1. amorphous HfO2 surface at a coverage of 6.7 OH per nm², surface O atom (bonded to Hf, and to Hf of the adsorbate; 0.3 Å below the adsorbate-free surface's top heavy atom) beside the adsorbed product of the step O-H* + O-Hf(NMe2)3* → (O)2Hf(NMe2)2* + HNMe2 (earlier: Hf(NMe2)4 binds at O-H and loses NMe2 as HNMe2), coverage 0.84 per nm²: r2SCAN on r2SCAN+rVV10 geometries (remark: one small patch, and a learned potential made the glass; the product may have lower forms) ground-state partial charge on O from Bader analysis -1.22 e, Q_Bader of O (final state, incl. core-hole charge) -0.72 e
2. β-Ga2O3 (C2/m), Ag on Ga's site, charge 0, spin 1, on the Ga site with 6 O at a mean 2.00 Å, about Cs symmetry, nucleus: O with 3 Ga at 1.87 to 2.08 Å and 1 Ag at 2.12 Å, 2.12 Å from the atom with the most spin: r2SCAN on HSE06 geometries (remark: in a test radical the isotropic part was over 25% off the all-electron value) ¹⁷O hyperfine coupling (Axx + Ayy + Azz)/3 -33.4 MHz, ¹⁷O anisotropic HFCC A_aniso (A∥ = A_iso + 2A_aniso) -16.2 MHz
3. θ-alumina (C2/m, no. 12), interstitial Mn (Mn_{i}) diffusion, path: the lowest for long-range travel along one line, charge +2: PBEsol (remark: the supercell may bias an open shell's anisotropy; not checked against measurements) lowest principal component of the activation elastic dipole tensor, transition state minus the orientation average of the ground state (positive if the crystal expands) -4.0 eV, middle eigenvalue of ΔP = P_saddle − ⟨P_ground state⟩, with ⟨ ⟩ the average over orientations (positive for lattice expansion) 1.8 eV, maximum eigenvalue of the elastic dipole difference P_saddle − ⟨Pgs⟩, with ⟨ ⟩ the average over orientations (positive = expansive) 6.5 eV
4. Si-doped GaAlAs2 (P-4m2, 3.12% of Ga sites substituted, 3.4×10²⁰ cm⁻³), ordered alloy, periodic array of neutral dopants, at the undoped r2SCAN lattice, no spin-orbit coupling: r2SCAN (remark: not checked against measurements) scattering potential of the dopant for conduction electrons (product of cell volume and r.m.s. matrix element, wave vector change 1.11 Å⁻¹, 0.00 eV from the band edge) 130 eV Å³
5. orthorhombic iridium monosilicide (Pnma, no. 62), Cr impurity, rich limits set by the pure elements or spontaneous vacancies, ignoring other compounds: PBEsol on r2SCAN geometries (remark: the same calculation in r2SCAN missed its lab check) Q (V_Ir mechanism, equilibrium, Ir-rich, from the most stable site) 4.82 eV, activation energy for Ir-vacancy-mediated diffusion at equilibrium under Si-rich conditions, referenced to the most stable site 3.37 eV
6. reaction CH2C* → CH2* + C* on Al-terminated D023-ZrAl3(110): harmonic transition-state theory on r2SCAN+rVV10//rev-vdW-DF2 (remark: the same calculation in rev-vdW-DF2 missed its lab check on barriers) log10 k_fwd (s⁻¹) at 200 °C -3.8, log10 k_fwd (s⁻¹) at 300 °C -0.8, log10 k_fwd (s⁻¹) at 400 °C 1.3, log10 of the backward rate constant in site⁻¹ s⁻¹ at 300 °C and unit coverages -0.9
7. bond-breaking step CH3OH* → CH3O* + hydrogen adatom on iridium (211) with a preadsorbed CH2CHCH2 density of 1.8 nm⁻², 1.09 nm² cell: harmonic transition-state theory on RPBE//rev-vdW-DF2 log10 k_fwd (s⁻¹) at 200 °C 9.7, log10 k_fwd (s⁻¹) at 300 °C 10.2, log10 k_fwd (s⁻¹) at 400 °C 10.6, log10 of the backward rate constant in site⁻¹ s⁻¹ at 300 °C and unit coverages 3.4
8. c-boron nitride, diffusion of B-site Y via B vacancies, path: the lowest for long-range travel, charge -3: HSE06 (remark: not checked against measurements) activation energy for migration 4.86 eV, ΔVm (> 0 if the migration barrier rises under compression) 0.8 Å³, biaxial strain sensitivity of the activation energy for migration, (001) plane, tension positive, signed minimum over orientations -156 meV/%, dE_m/dε for in-plane biaxial strain, (001) plane (ε > 0 in tension, max. over orientations) 209 meV/%, min. dE_m/dε over orientations (uniaxial stress ∥ [110], tensile ε > 0) -230 meV/%, largest (most positive) strain coefficient of the migration energy among orientations, under uniaxial tension along [110] 234 meV/%
9. gas-phase reaction CH3CH2N(CH3)CH3 → HN(CH3)2 + C2H4: optB88-vdW//PBE0-D3(BJ) (remark: the same calculation in ωB97M-V missed its lab check on main-group barriers) single-step activation enthalpy at 298 K 252.1 kJ/mol
10. the gas-phase ligand exchange SnCl2 + BBr3 → SnBrCl + BBr2Cl: transition-state theory with Eckart tunneling on CCSD(T)//ωB97X-D3(BJ) (remark: not checked against measurements; overstated, as the saddle lies below the reactants; its basis overbinds saddles with such heavy atoms, so the barrier is probably too low) decadic logarithm of the reaction rate constant in cm³ per molecule per second at 100 °C in the high-pressure limit -13.1, decadic logarithm of the reaction rate constant in cm³ per molecule per second at 200 °C in the high-pressure limit -13.5, decadic logarithm of the reaction rate constant in cm³ per molecule per second at 300 °C in the high-pressure limit -13.8, decadic logarithm of the reaction rate constant in cm³ per molecule per second at 400 °C in the high-pressure limit -13.9
11. OH-terminated amorphous InGaZnO4 (6.9 OH nm⁻²), band of the O-H stretch of hydrogen-bonded OH bonded to Ga and In (one mode per cell) at the reacting site before the step O-AlCl2* + H2O → O-AlCl(OH)* + HCl (earlier: AlCl3 monomer binds at O-H and loses Cl as HCl), 1.2 nm² cell: r2SCAN+rVV10 (remark: such values missed their lab check in r2SCAN+rVV10; one small patch, and a learned potential made the glass) ν̃_harm 3340 cm⁻¹, harmonic vibrational frequency upon H-to-D isotopic substitution 2436 cm⁻¹
12. Hf0.5Zr0.5O2, tetragonal, S.G. P42/nmc, cation sites 6.25% Y and 6.25% P, stress-free, one quasi-random Hf14Zr14Y2P2O64 cell: r2SCAN (remark: the same calculation in r2SCAN+rVV10 missed its lab check; the tetragonal cell is distorted, and is tetragonal only on average; linear only in small fields) average clamped static dielectric constant 35.8, smallest principal component of the clamped static dielectric tensor 23.4, middle eigenvalue of the static dielectric tensor at fixed strain 38.2, largest principal static relative permittivity ε^S 45.8